First-principles data

| Crystal | Space group | System | Functional | Remark | Result |
|---|---|---|---|---|---|
| SiO<sub>2</sub>/Si(110) stack | - | O atom (bonded to 2 Si at 1.62 to 1.66 Å with an angle of 136°; 3.8 Å from the defect's centre; 0.2 Å into the amorphous SiO2 from the interface) at interstitial H (charge -1; 1.3 Å into the amorphous SiO2 from the interface) in a stack | HSE06 | one small model of the interface | IAO-derived net atomic charge q(O) in the ground state -0.91 e |
| alpha-quartz GeO2 | P3121 | Al on Ge's site next to interstitial H, charge 0, C1 symmetry, local vibrational mode: the 5th highest of 6, in a phonon gap | r2SCAN | may lie within the host's longitudinal optical band | fractional contribution of the defect's aluminum atom to the kinetic energy of the mode 0.35; mode kinetic energy fraction on O at 1.72 Å from the defect Al atom (higher value of 2 such neighbors) 0.13; KE(O)/KE(mode) for O at 1.72 Å from defect Al (lower ratio of 2 such atoms) 0.12; squared amplitude of the normalized mass-weighted eigenvector on a nearby Ge atom (larger value of 2 such atoms) 0.10; normalised kinetic energy distribution (KED) weight of the Ge atom contributing less to the mode out of 2 nearby 0.08; mode kinetic energy fraction on O at 1.73 Å from the defect's Al 0.06 |
| fluorine incorporated in place of oxygen in an amorphous In-Ga-O network (In-to-Ga ratio of 3 to 1) | - | fourfold O site in the pristine host, with Ga at 2.01 Å and In at 2.07, 2.08 and 2.28 Å | HSE06 (relaxed in HSE06) | a learned potential made the glass; not checked against measurements; one site in one model | Fermi level, counted upwards from the conduction band minimum, at which the ion takes two electrons and parts into a neutral O vacancy and a distant ion (charge +1) 0.58 eV |
| HfZrO<sub>4</sub> | Pc | (Ga<sub>Hf</sub> + N<sub>O</sub>) complex, ordered phase of the alloy, minimum-energy defect configuration at each q | HSE06 | not checked against measurements | relaxation volume (charge state +1, electron reservoir at the VBM) 3.5 Å^3; ΔV<sub>rel</sub> (q = +1, E<sub>F</sub> = E<sub>C</sub>) 5.3 Å^3 |
| otherwise H-covered Ge(110) | - | reaction F* + H* → HF(g) (recombinative desorption) at two bonded surface atoms (Ge-F and Ge-H), 1.36 nm² cell | rev-vdW-DF2//r²SCAN+rVV10 | not checked against measurements | E<sub>rxn</sub> to fully separated products 1.40 eV; ΔE(ads. products), pre-desorption reaction energy 1.10 eV; desorption energy E<sub>des</sub> (gaseous product) 0.30 eV |
| α-cristobalite SiO<sub>2</sub>(101) at a hydroxyl coverage of 4.9 nm⁻² (one OH per silanol Si) | - | reaction O-H* + O-Sn(NMe2)3* → (O)2Sn(NMe2)2* + HNMe2 (later ligand exchange; following O-H* + Sn(NMe2)4 → O-Sn(NMe2)3* + HNMe2; the grafted Sn is bonded to one O of the surface), computational cell spanning 1.63 nm^2 | r²SCAN+rVV10 | this method missed its lab check on barriers; a higher saddle may lie on the way; the saddle covers only a later part of the step; the saddle covers only part of the step | reverse activation energy relative to the adsorbed products 0.37 eV |
| protonolysis reaction Sn(OH)<sub>2</sub>Cl<sub>2</sub>(g) + H<sub>2</sub>O(g) → Sn(OH)<sub>3</sub>Cl(g) + HCl(g) | - | - | r²SCAN-D4//ωB97X-D3(BJ) | - | H(products) − H(reactants) at 298 K 55.6 kJ mol⁻¹ |
| Mo(110)-(2×1)-O surface (0.5 ML, threefold hollow sites) | - | reaction MoO2Cl2 → MoO2Cl* + Cl* (dissociative adsorption), 1.12 nm² simulation cell | r²SCAN+rVV10 | this method missed its lab check on barriers; a lower path may exist; a structure isn't fully relaxed; its electronic state is in doubt; other bonds change too; the path was followed in a higher electronic state | E<sub>act</sub>, measured from the start of the reaction coordinate 0.10 eV |
| TiB<sub>2</sub> | P6/mmm | Zn diffusion by exchange with a vacancy, Ti-site species + V_Ti pair, chemical-potential range cut off by elemental precipitation or spontaneous vacancies, stability against other compounds not imposed | r2SCAN | this method missed its lab check; may not be converged with the cell's size; an upper bound; diffusion in real samples may be far faster | diffusion activation energy at the equilibrium vacancy concentration under Ti-rich conditions 10.36 eV; diffusion activation energy at the equilibrium vacancy concentration under B-rich conditions 6.99 eV |
| gas-phase dissociative ionization e⁻ + SeCl(NEt2) → Se(NEt2)⁺ + Cl + 2 e⁻ | - | - | CCSD(T)//ωB97X-D3(BJ) | not checked against measurements | 0 K thermochemical threshold energy 9.92 eV |
| wurtzite GaN | P6<sub>3</sub>mc | (As<sub>N</sub> + B<sub>Ga</sub>) complex, charge +2, C1 symmetry, local vibrational mode: the 3rd highest of 8, mostly of atoms other than the defect's B | HSE06 at r²SCAN's lattice | may lie within the host's longitudinal optical band | ω<sub>harm</sub> 785 cm^-1 |
| bixbyite In2O3 | Ia-3 | Mg on In's site next to N on O's site, charge +2, spin 1, on the In site with 6 O at a mean 2.19 Å, about C1 symmetry, nucleus: In with 5 O at 2.10 to 2.17 Å, 3.47 Å from the atom with the most spin | r²SCAN on HSE06 geometries | - | ¹¹⁵In nuclear quadrupole coupling constant 231 MHz; ∫(ρ↑ − ρ↓) dV over the atom's Voronoi cell 0.006 electrons |